DFT results

Q: What does DFT (PBEsol) give for a (110) surface slab of VPt8 (approx. thickness 12 Å, Ni instead of the outermost Pt)?
A: The density of states within about 0.2 eV of the Fermi energy is 1.131 states/eV per atom, the degree of spin polarisation around E_F is -2.32 % and the maximum spin magnetic moment on a single atom is 0.144 μ_B.

Q: What does hybrid DFT (HSE06) give for L21 ScPd2Ga(110) surface (slab thickness = 6.7 Å)?
A: The density of states within about 0.2 eV of the Fermi energy is 0.524 states/eV per atom.

Q: What does optB88-vdW give for Pt5Pd3(110) surface (P4/mmm) (slab thickness = 3.9 Å) (remark: doubtful)?
A: The density of states within about 0.2 eV of the Fermi energy is 1.846 states/eV per atom.

Q: What does DFT (r2SCAN) give for the (010) surface of RhBi2 (P21/c) (13.6 Å film)?
A: The density of states within about 0.2 eV of the Fermi energy is 0.429 states/eV per atom.

Q: What does DFT (r2SCAN) give for MgRuGa(110) surface (I4mm) (slab thickness = 9.0 Å)?
A: The density of states within about 0.2 eV of the Fermi energy is 0.594 states/eV per atom.

Task: estimate the optB88-vdW result for BaAuIn2Ge(100) surface (I4mm) (slab thickness = 4.7 Å).
Answer: density of states within about 0.2 eV of the Fermi energy 0.557 states/eV per atom

Task: estimate the hybrid DFT (HSE06) result for the (110) surface of IrBi2 (C2/m) (7.8 Å film).
Answer: density of states within about 0.2 eV of the Fermi energy 0.441 states/eV per atom

Task: estimate the DFT (r2SCAN) result for a (10-10) surface slab of Zr6Ga2Al (film thickness ~13 Å, plane indexed on the ordered lattice, Zn replacing the outermost Ga atoms).
Answer: density of states within about 0.2 eV of the Fermi energy 1.400 states/eV per atom

Q: What does DFT (r2SCAN) give for the (111) surface of Ni8N (Fm-3m) (12.3 Å film)?
A: The density of states within about 0.2 eV of the Fermi energy is 1.195 states/eV per atom, the degree of spin polarisation around E_F is -52.38 % and the maximum spin magnetic moment on a single atom is 1.004 μ_B.

Q: What does TM give for BaGa2Ge2(11-20) surface (P-3m1) (slab thickness = 10.8 Å)?
A: The density of states within about 0.2 eV of the Fermi energy is 0.112 states/eV per atom.

Task: estimate the TM result for LaAuN (P4/nmm).
Answer: density of states within about 0.2 eV of the Fermi energy 0.315 states/eV per atom

Task: estimate the HISS result for AgCu5(010) surface (Cmmm) (slab thickness = 5.5 Å).
Answer: density of states within about 0.2 eV of the Fermi energy 0.268 states/eV per atom

Q: What does hybrid DFT (HSE06) give for LaRuNiAs2(100) surface (P4/nmm) (slab thickness = 8.5 Å)?
A: The density of states within about 0.2 eV of the Fermi energy is 0.454 states/eV per atom.

Task: estimate the DFT (PBEsol) result for RuRhAl2(110) surface (Fm-3m) (slab thickness = 4.2 Å) (remark: doubtful).
Answer: density of states within about 0.2 eV of the Fermi energy 1.113 states/eV per atom

Task: estimate the DFT (r2SCAN) result for BaGa3(10-11) surface (P6_3/mmc) (slab thickness = 10.9 Å).
Answer: density of states within about 0.2 eV of the Fermi energy 0.435 states/eV per atom

Task: estimate the HLE17 result for Pt4Pd4Zn (I4/mmm).
Answer: density of states within about 0.2 eV of the Fermi energy 1.155 states/eV per atom